DFT results

| formula | functional | remark | result |
|---|---|---|---|
| Cu6Sn5 (001)/silicon (100) interface | r²SCAN+rVV10 with HSE06 band edges | this method failed a lab check: a barrier's change between two metals on one substrate | n-type Schottky barrier 0.619 eV; p-type Schottky barrier 0.497 eV |
| titanium (10-10)/monoclinic zirconia (110) interface | r²SCAN+rVV10 | - | shortest film–substrate distance 2.06 Å; interfacial dipole 0.882 eV |
| C2/c Cu6Sn5(110) on Pbam Ru5Si3(010) | r²SCAN+rVV10 | - | interface separation energy 3.06 J m-2; shortest film–substrate distance 2.41 Å; contact potential difference V_CPD -0.244 eV |
| P42/mnm IrO2(110) on P4132 Ta3Al2C(100) | r²SCAN+rVV10 | - | interface separation energy 4.36 J m-2; shortest film–substrate distance 1.84 Å; contact potential difference V_CPD 1.78 eV |